DFT results

optB86b-vdW predicts that tetradymite-type Bi2Te2Se (uniaxial strain ∥ [1-100]: -3%) has an energy relative to the unstrained cell of 4.827 meV/atom and a uniaxial stress, positive in tension of -1.540 GPa.
DFT-LDA gives stibnite-type Bi2S3 (uniaxial strain ∥ [001]: -2.4%) an energy relative to the unstrained cell of 2.707 meV/atom and a uniaxial stress, positive in tension of -1.504 GPa.
MACE-MPA-0 (machine-learned potential) gives ordered Ga0.5Al0.5N (space group R-3m, #166) (uniaxial strain ∥ [0001]: +1.5%) an energy relative to the unstrained cell of 3.078 meV/atom and a uniaxial stress, positive in tension of 7.292 GPa.
r2SCAN meta-GGA gives CdSiN2 (space group I-42d) (+1.2% biaxial strain in the (001) plane) an energy relative to the unstrained cell of 2.242 meV/atom and a mean in-plane stress, positive in tension of 2.513 GPa.
r2SCAN meta-GGA predicts that ordered Al1.5Ga0.5SbBi (space group Fmm2, #42) (uniaxial strain ∥ [010]: -3%, transverse dimensions constant) has an energy relative to the unstrained cell of 8.546 meV/atom and a uniaxial stress, positive in tension of -3.052 GPa.
PET-OMat-S (machine-learned potential) predicts that Mo2IrSi3 (space group P4/mmm, #123) ((110) in-plane biaxial strain of +2%) has an energy relative to the unstrained cell of 8.952 meV/atom and a mean in-plane stress, positive in tension of 4.837 GPa.
PET-OMat-S (machine-learned potential) predicts that Ga4Al2N4SbP (space group Cm, #8) ((100) in-plane biaxial strain of +1.5%) has an energy relative to the unstrained cell of 5.623 meV/atom and a mean in-plane stress, positive in tension of 3.733 GPa.
r2SCAN meta-GGA gives ordered CsBa0.25Sr0.75Bi (space group I-42m, #121) ((001) in-plane biaxial strain of -0.8%) an energy relative to the unstrained cell of 0.457 meV/atom and a mean in-plane stress, positive in tension of -0.178 GPa.
DFT-LDA gives CeFeGe3 (space group I4mm, #107) (uniaxial strain ∥ [001]: -1%) an energy relative to the unstrained cell of 1.004 meV/atom and a uniaxial stress, positive in tension of -1.393 GPa.
PET-OMat-S (machine-learned potential) predicts that Y6Zn3AlGa2 (space group Immm) (+1.2% uniaxial strain along [001]) has an energy relative to the unstrained cell of 0.967 meV/atom and a uniaxial stress, positive in tension of 1.108 GPa.
MACE-MPA-0 (machine-learned potential) predicts that Na2SnTeO6 (space group R3, #146) (uniaxial strain ∥ [0001]: +2%) has an energy relative to the unstrained cell of 1.310 meV/atom and a uniaxial stress, positive in tension of 1.502 GPa.
DFT (PBEsol) predicts that HfTiSi2O8 (space group C222) (-2.25% uniaxial strain along [010]) has an energy relative to the unstrained cell of 3.681 meV/atom and a uniaxial stress, positive in tension of -4.878 GPa.
PET-MAD-S 1.6 (machine-learned potential) predicts that MgCd2S2Se (space group I-4m2) (+2.4% biaxial strain in the (001) plane) has an energy relative to the unstrained cell of 3.914 meV/atom and a mean in-plane stress, positive in tension of 0.995 GPa.
SCAN predicts that scheelite-type CaMoO4 (space group I41/a) (+2% biaxial strain in the (001) plane, other dimensions held) has an energy relative to the unstrained cell of 6.312 meV/atom and a mean in-plane stress, positive in tension of 3.962 GPa.
r2SCAN meta-GGA predicts that B2NP (space group P-4m2, #115) (uniaxial strain ∥ [001]: +2%) has an energy relative to the unstrained cell of 5.020 meV/atom and a uniaxial stress, positive in tension of 9.556 GPa.
PET-OMAD-S (machine-learned potential) predicts that Li3YSc2S3Te3 (space group P31m) (-0.8% biaxial strain in the (10-10) plane) has an energy relative to the unstrained cell of 0.881 meV/atom and a mean in-plane stress, positive in tension of -0.699 GPa.